First-principles data

According to HSE06 hybrid DFT, orthorhombic O5V2 (space group Pmmn, No. 59) ([010] axis strained uniaxially by +4.5%) (remark: doubtful: it relaxed to a cell whose proportions differ from the given one's by over 8%) has a computed electronic band gap of 3.76 eV. As measured, unstrained O5V2 (Pmmn) has a band gap of 2.2 eV (indirect).